Calculated properties

[LDA (VWN)] VS2 (P-3m1): density of states within about 0.2 eV of the Fermi level = 0.680 states/eV per atom, mean Fermi velocity = 3.460 10⁵ m/s
[DFT (r2SCAN)] NbTaCN (Pmm2): density of states within about 0.2 eV of the Fermi level = 0.361 states/eV per atom
[WC] Ta3GeSi5(001) (C2), 19.8 Å thin film: density of states within about 0.2 eV of the Fermi level = 0.536 states/eV per atom
[DFT (r2SCAN)] Al2CuCo(110) (P4/mmm), 6.1 Å thin film: density of states within about 0.2 eV of the Fermi level = 0.650 states/eV per atom
[DFT (PBE)] W2Ti(001) (Fmmm), 13.3 Å thin film: density of states within about 0.2 eV of the Fermi level = 1.052 states/eV per atom
[DFT (PBE)] VWHfC3(11-20) (P3m1), 4.7 Å thin film: density of states within about 0.2 eV of the Fermi level = 0.552 states/eV per atom
[PBE+D3(BJ)] CeTe3 (Cmcm), sheet, 1 layer (remark: doubtful): density of states within about 0.2 eV of the Fermi level = 1.618 states/eV per atom
[PW91] rock-salt ZrN (Fm-3m), (110) surface, 9.7 Å film: density of states within about 0.2 eV of the Fermi level = 0.357 states/eV per atom
[PBEsol+D3(BJ)] CdAl (R-3m), (10-10) surface, 4.3 Å film (remark: doubtful): density of states within about 0.2 eV of the Fermi level = 0.458 states/eV per atom
[DFT (PBE)] Al4CuIr(100) (I422), 9.1 Å thin film: density of states within about 0.2 eV of the Fermi level = 0.385 states/eV per atom
[DFT (r2SCAN)] PtPdSi2 (Pmc21), (010) surface, 18.0 Å film: density of states within about 0.2 eV of the Fermi level = 0.403 states/eV per atom
[DFT (PBE)] Cu3Ni2 (I4/mmm) (remark: doubtful): density of states within about 0.2 eV of the Fermi level = 0.824 states/eV per atom